Computed values

Q: What does r2SCAN+rVV10 give for the etch step (*Si)SiH(OH)2 + H(g) → *Si• + SiH2(OH)2(g) (H• breaking the last Si-Si back bond) on Si(111) terminated with one H per outermost Si atom (1.15 nm² cell) (remark: this method missed its lab check on barriers; no saddle was found; semilocal DFT tends to lower or remove radicals' barriers)?
A: The E$_a$ from the initial state of the path is 0.00 eV and the highest overall barrier between any state and a later state, with the desorption step counted is 0.29 eV.

Q: What does optB88-vdW//r2SCAN+rVV10 give for the reaction O-H* + Ru(acac)3 → O-Ru(acac)2* + Hacac (Ru(acac)3 = tris(acetylacetonato)ruthenium) at a full inhibitor layer of acetic acid (bound by AcOH + OH* → C2H3O2* + H2O; 0.7 per nm²) on SiOCH model surface of methylated a-SiO$_2$ (2.8 Si-CH$_3$/nm², 1.4 OH/nm²) (1.45 nm² cell) (remark: not checked against measurements; crowded by its periodic images; one patch of a glass that a learned potential made; the slab may have a lower form)?
A: The activation barrier relative to the adsorbed state is 2.38 eV.

Task: estimate the HSE06-D3(BJ)//r2SCAN+rVV10 result for the reaction HfCp(OMe)3 → Hf(C5H5)(OMe)2* + OMe* (HfCp(OMe)3 = (cyclopentadienyl)trimethoxohafnium) on amorphous HfO2 with 6.7 OH per nm² (1.19 nm² cell) (remark: r2SCAN+rVV10 missed its lab check on barriers; a lower path may exist; one patch of a glass that a learned potential made).
Answer: activation barrier relative to the adsorbed state 1.31 eV and apparent activation energy relative to the separated reactants -1.48 eV

Q: What does HSE06-D3(BJ)//r2SCAN+rVV10 give for the etch step (*Ge)2SiF2 + HF(g) + H2O(g) → (*Ge)SiF3 + *GeH + H2O(g) (HF breaking the Si-Ge back bond, with H2O as the proton's relay; once the site has reacted with 1 HF) on Si$_{0.5}$Ge$_{0.5}$(100) (2×1) reconstruction with one H on each atom of the dimers (at a site where one Si atom starts bonded to F at 1.60, F at 1.60, Ge at 2.37, Ge at 2.37 Å, 1.22 nm² cell) (remark: r2SCAN+rVV10 missed its lab check on barriers; a higher saddle may lie on the way; one random arrangement of the alloy; the saddle covers only a later part of the step)?
A: The E$_a$ from the adsorbed state is 1.19 eV and the E$_{TS}$ relative to the separated reactants is 0.44 eV.

Task: estimate the ωB97M-V//r2SCAN+rVV10 result for the reaction N-H* + AlHMe2 → N-AlHMe* + CH4 (AlHMe2 = hydridodimethylaluminium) on NH$_2$/NH-terminated amorphous Si$_3$N$_4$ (4.3 NH$_2$/nm², 4.3 NH/nm²) (1.16 nm² cell) (remark: r2SCAN+rVV10 missed its lab check on barriers; a higher saddle may lie on the way; its edge-sharing tetrahedra may be unusually reactive; one patch of a glass that a learned potential made; the slab has a lower form).
Answer: activation barrier relative to the adsorbed state 1.39 eV and apparent activation energy relative to the separated reactants -0.49 eV

Task: estimate the HSE06-D3(BJ)//r2SCAN+rVV10 result for the etch step Cl2(g) → Cl (on 1 Al) + Cl (on 1 O) (Cl2 breaking its Cl-Cl bond) on pristine α-Al$_2$O$_3$(0001) (1.37 nm² cell) (remark: not checked against measurements).
Answer: E$_a$ from the adsorbed state 0.40 eV, E$_{TS}$ relative to the separated reactants -0.16 eV and transition-state energy relative to the final state, E$_{TS}$ − E$_{FS}$ 0.81 eV

Task: estimate the HSE06-D3(BJ)//r2SCAN+rVV10 result for the reaction B2H6(g) → BH3* + BH3(g) (dissociative adsorption) at the two atoms of one dimer (bare Ge and bare Ge) on otherwise Cl-terminated Ge(001)-(2×1) (2.56 nm² cell) (remark: r2SCAN+rVV10 missed its lab check on barriers; the products lie above the transition state; the saddle covers only part of the step).
Answer: E$_a$ from the adsorbed state 0.85 eV, TS energy vs. separated reactants 0.26 eV and energetic span δE, max(E$_j$ − E$_i$) with state j after state i, desorption included 1.31 eV